Calculated properties

crystal; space group; system; theory; remark; result
Y5RhAu4; P4/mmm; (110) surface, 5.0 Å film; HSE06; -; density of states within about 0.2 eV of the Fermi energy 0.709 states/eV per atom
monoclinic LiMnF₄; P2₁/c; -; HSE06; -; "length of lattice vector a 5.444 Å; cell length b 4.659 Å; lattice parameter c 5.743 Å; mass density 3.429 g/cm³; average nearest-neighbor distance 1.871 Å; ∠(a, c) of the conventional cell 113.5 deg"
cubic ordered NbW₀.₅Mo₀.₅ (110); F4̄3m; 4.5 Å film; r2SCAN; -; surface energy σ 2.68 J m-2
tetragonal CaIr₄Si₂; P4₂/mnm; -; r2SCAN; -; enthalpy of formation -0.71 eV per atom
orthorhombic In₂AlN₂P (010); Imm2; 7.5 Å film; mBEEF; doubtful: it includes the strain energy of another functional's geometry; surface energy σ 0.35 J m-2
MgCoGe; P4/nmm; Ir substituting for Co, 1 in 8; MACE-MPA-0 (machine-learned potential); -; energy of substitution -0.50 eV
monoclinic TiTaC₂; P2/m; vanadium at the Ti position (site 2 of 2), 1 in 6; PET-OMat-S (machine-learned potential); -; energy of substitution 1.22 eV
orthorhombic Zr₂PdSi₂ (100); Immm; 7.6 Å film; r²SCAN+SOC; -; work function Φ 3.85 eV
orthorhombic HgSe; Pnma; two-dimensional (2D) nanosheet, 2 layers; HISS; -; average electron effective mass 0.23 m₀
tetragonal Cd₂SPo; I4̄2d; -; r2SCAN; -; "length of lattice vector a 6.347 Å; lattice parameter c 12.43 Å"
hexagonal Ga₃N₂As; P6₃mc; neutral Ga vacancy (V_Ga) (next to 3 N), 48-atom cell; PBEsol; -; "total magnetic moment per cell 0.997 μB; highest spin magnetic moment among all atomic sites 0.081 μB"
Pd3In; Pm-3m; (311) surface, 7.2 Å film; PET-OMat-S (machine-learned potential); -; surface energy σ 1.27 J m-2